First-principles data

| Crystal | Symmetry | System | Functional | Remark | Result | experimental value |
|---|---|---|---|---|---|---|
| Ni3CuAl2 | P4/mmm | (101) slab, 8.2 Å thick | vdW-DF-cx | doubtful: it includes the strain energy of another functional's geometry | surface energy 2.5 J/m2 | - |
| Br4ICl3 | Imm2 | - | r2SCAN+D3(BJ) | - | mean distance from I to its 2 nearest neighbours 2.582 Å | - |
| Ru2Si | C2/m | (001) slab, 10.8 Å thick | GGA-PBEsol | - | work function 4.8 eV | - |
| Y5Bi4S | I4/m | neutral S-on-Bi antisite, 30-atom cell | HSE | - | density of states within about 0.4 eV of the Fermi level 0.267 states/eV per atom | - |
| Ta5V2C7 | R-3m | - | GAM | - | density of states within about 0.4 eV of the Fermi level 0.391 states/eV per atom | - |
| Rb2ZnAsH | P21/m | (010) slab, 8.4 Å thick | HSE | - | surface energy 0.4 J/m2 | - |
| HfPt7 | C2/m | neutral point defect N_i, Pt-rich environment, 32 atoms per supercell | HSE | doubtful: it includes the strain energy of another functional's geometry | formation energy 3.3 eV | - |
| Mg2Sc6CO | Fm-3m | neutral point defect V_C, vs. pure elements, 40 atoms/cell | DFT-LDA | doubtful: it includes the strain energy of another functional's geometry | formation energy 2.2 eV | - |
| zinc telluride (ZnTe) | P42/mnm | (100) slab, 18.5 Å thick | DFT-LDA | - | electron affinity 4.2 eV | ZnTe (zincblende, F-43m): electron affinity 3.53 eV |
| LiCN4H2O | - | point defect Si_C in a sheet, substitution level 1/4 | HSE | - | calculated widest gap near the Fermi level 4.396 eV; calculated gap between filled and empty levels 4.396 eV | - |
| nickel aluminum oxide (NiAl2O4) | Fd-3m | point defect Zn_Al, substitution level 1/16 | r2SCAN+rVV10 | doubtful: it includes the strain energy of another functional's geometry | substitution energy 0.8 eV | - |
| V10Co | C2/m | (001) slab, 11.1 Å thick | GGA-PBEsol | - | density of states within about 0.2 eV of the Fermi level 1.219 states/eV per atom | - |